Task: estimate the DFT-r2SCAN result for a Ga atom (with a share of the trapped electrons; neighbours O at 1.93, 1.94, 2.07 and 2.31 Å; nearest metal Ga at 2.49 Å; 4.91 Å from the defect) at an O vacancy holding one H (charge -1; as H on metal; the missing O was bonded to 2 Ga and 1 Zn; nearest metals Ga at 1.9 Å, Zn at 2.1 Å, Ga at 2.7 Å, Ga at 3.1 Å and Zn at 3.4 Å) in InGaZnO4 in the amorphous state (remark: a learned potential made the glass; it may ionize in a larger cell; metals trap two of the electrons, and in HSE06 such forms are almost never as stable as charge +1).
Answer: Δn_s in the atomic sphere relative to the same atom without the defect 0.17